Computed values

Calculations on a neutral In vacancy (site 1 of 3) in In3Al2P3As2 (Cm) (30-atom cell, from the pure elements) with PBE+D3(BJ) (remark: doubtful: it includes the strain energy of another functional's geometry) yield a defect formation enthalpy ΔHf of 3.4 eV.
Calculations on a Lu_Au^0 center in Heusler LuAu2In (relative to the pure elements, supercell of 32 atoms) with DFT-PBE yield a defect formation enthalpy ΔHf of 1.0 eV.
With PBE+D3(BJ), we obtain for a Se_Pt^0 center in SnPtS2Se2 (No. 156) (relative to the pure elements, supercell of 24 atoms) a defect formation enthalpy ΔHf of 1.6 eV.
With DFT-PBEsol, we obtain for a V_Si^0 center in TiTaSi2 (No. 187) (relative to the pure elements, supercell of 36 atoms) (remark: doubtful) a defect formation enthalpy ΔHf of 2.4 eV.